Computed values

When a freestanding sheet of Ge2Te3 (P-31m) (4-layer-thick film) is calculated with r²SCAN+SOC, the density of states within about 0.2 eV of the Fermi level is 0.351 states/eV per atom. We ran PET-OMat-S (machine-learned potential) on a neutral Cu-on-Al antisite defect (Cu_Al) in CrCuAl (P4/nmm) (24-atom simulation cell, with respect to the elemental phases) and found that its defect formation energy is 0.96 eV. When the (001) surface of GeSi5 (P21/m) (H-terminated 9.5 Å slab) is calculated with HSE06, the ionization potential is 5.11 eV. We ran PET-OMat-S (machine-learned potential) on RbCaVI6 (P312) and found that its shear modulus (Hill average) is 3.51 GPa, its Young's modulus (Hill average) is 9.25 GPa, its elastic constant C11 is 19.01 GPa, its elastic constant C12 is 10.83 GPa, its elastic constant C13 is 5.97 GPa and its elastic constant C33 is 7.08 GPa. When Ta5Ti (P-6m2) is calculated with PBEsol (remark: doubtful: the cell and its end members may not have kept one structure), the energy of mixing from Ti and Ta in the P6/mmm structure is 4.385 meV/atom. We ran HSE06 on the (100) surface of Cs2MoOBr5 (I4mm) (slab thickness = 3.7 Å) and found that its mean distance to the nearest neighbour is 2.612 Å, its distance between the film's outermost nuclei is 3.639 Å and its shortest distance between two atoms is 1.654 Å. We ran HSE12 on ordered CsAl0.5Ga0.5C2O6 (P-1) (remark: doubtful: it includes the strain energy of another functional's geometry) and found that its energy of mixing from CsAlC2O6 and CsGaC2O6 in the R-3 structure is 0.846 meV/atom. When a neutral Se-on-Sn antisite defect (Se_Sn) (next to 5 S and 1 Se) in HfSn3S7Se (Cm) (24-atom simulation cell, with respect to the elemental phases) is calculated with PET-OMAD-S+D3(BJ) (machine-learned potential), the defect formation energy is 1.95 eV. When Sr substituting for La (Sr_La) (next to 2 S, 1 Sn and 3 Te) in ordered La3SnTe1.5S0.5 (P-1) (on 1 of 18 sublattice sites) is calculated with r²SCAN, the lattice constant a is 4.572 Å, the lattice constant b is 9.157 Å, the lattice constant c is 10.24 Å, the mean distance from the doped site to its 6 nearest neighbours is 3.276 Å and the change in volume per atom is 0.517 %. We ran PBEsol+DMFT on Pb substituting for Si (Pb_Si) in Heusler Co2FeSi (on 1 of 8 sublattice sites) and found that its largest lasting moment of a d shell in the paramagnet is 2.528 μB and its largest instantaneous moment of a d shell is 2.727 μB. We ran evGW0@PBEsol on a freestanding sheet of ZrSn2S6 (P-31m) (1 monolayer) and found that its computed smallest direct gap is 2.905 eV. When In3Al3GaP2As5 (Cm) is calculated with PBEsol, the shear modulus (Hill average) is 35.59 GPa, the Young's modulus (Hill average) is 90.77 GPa, the highest zone-centre vibration of the computed cell is 411.8 cm⁻¹, the energy of mixing from In3Al4P2As5 and In3Ga4P2As5 in the Cm structure is 1.670 meV/atom, the Poisson's ratio (Hill average) is 0.275 and the Vickers hardness (empirical estimate) is 5.374 GPa.